Simulation summary

With PET-OMat-S (machine-learned potential), we obtain for orthorhombic Pd3Sr2 (space group Immm) a wavenumber of the lowest-lying optical phonon at the Brillouin zone centre (negative if imaginary) of 74.38 cm⁻¹.